DFT results

monoclinic Al1 B1 Cu4 Ga2 S8 (C2, no. 5), -0.5% biaxial strain parallel to (001) | HSE06 | computed energy band gap: 2.83 eV
monoclinic Bi2 Cl1 S3 Sc1 Se1 (Cm, no. 8), +1.5% biaxial strain parallel to (001) | GLLB-SC | computed energy band gap: 3.09 eV
AgSeO3 (P21/m) | GW (G0W0@PBEsol) | computed energy band gap: 1.63 eV
orthorhombic F2 Mo1 O1 Tl1 (Imma, no. 74), atomic ordering with Imma symmetry | PBEsol+DMFT | computed energy band gap: 0.00 eV
SrLaAsSe (C2) | HSE06 | computed energy band gap: 0.78 eV
triclinic Br3 I1 (P1̄, no. 2), 4 GPa | HSE06+D3 | computed energy band gap: 1.80 eV
tetragonal Cd2 Hg1 S4 Sn1 (I4̄2m, no. 121) | HSE06 | computed energy band gap: 1.89 eV
NbPd (P4/nmm) | PBEsol+DMFT | computed energy band gap: 0.00 eV
trigonal Fe1 I1 O6 Rb1 (P312, no. 149), 5 GPa | SCAN | computed energy band gap: 0.96 eV
orthorhombic Cu2 Fe5 Pd1 (Imm2, no. 44) | PBEsol+DMFT | computed energy band gap: 0.00 eV
hexagonal Au1 Bi2 Zr6 (P6̄2m, no. 189) | r2SCAN | computed energy band gap: 0.00 eV
ilmenite-type CdSnO₃, uniaxial strain ε = -1% along [112̄0] | HSE06 | computed energy band gap: 2.85 eV; vs observed: unstrained CdSnO3 (ilmenite, R-3): band gap = 3.07 eV
trigonal ordered Ge₀.₄Sn₀.₆S₀.₄Se₁.₆ (P3m1, no. 156) | HSE06+D3 | computed energy band gap: 0.62 eV
tetragonal Fe1 Pd2 Rh1 (P4/mmm, no. 123) | HSE06 | computed energy band gap: 0.00 eV
delta-TaN | HISS | computed energy band gap: 0.00 eV; vs observed: band gap = 0 eV (NaCl type, a metal, no gap)
triclinic Al3 Ge1 Sc2 Si1 (P1̄, no. 2), +4.5% (001) biaxial strain, out-of-plane dimension fixed | HSE06 | computed energy band gap: 0.00 eV
monoclinic Al1 Ca2 Co1 O6 (C2/m, no. 12) | OFR2 | computed energy band gap: 0.00 eV
monoclinic Mo4 Nb1 V1 (P2₁/m, no. 11) | HSE06 | computed energy band gap: 0.00 eV
orthorhombic Ni1 Pt4 Ru1 Si4 (Amm2, no. 38), uniaxial strain ε = +0.5% along [100] | WC | computed energy band gap: 0.00 eV
monoclinic Se6 Sr1 Zn5 (C2/m, no. 12) | HSE06 | computed energy band gap: 1.77 eV
10H-ZnS (P63mc), +2.25% shear strain between [11-20] and [1-100] | PBE0 (remark: doubtful: the k-mesh, or the interpolation on it, may be too coarse) | computed energy band gap: 4.05 eV; vs observed: unstrained ZnS (zincblende, F-43m): band gap = 3.8 eV (direct)
ScGa3C3 (P63/mmc) | HSE06 | computed energy band gap: 1.09 eV
monoclinic ordered In₀.₂Ga₀.₂Al₀.₆Sb (Cm, no. 8), +0.8% biaxial strain parallel to (001) | r2SCAN+rVV10 | computed energy band gap: 1.01 eV
B2 CoSi, ferromagnetic (110) planes stacked antiferromagnetically | WC | computed energy band gap: 0.00 eV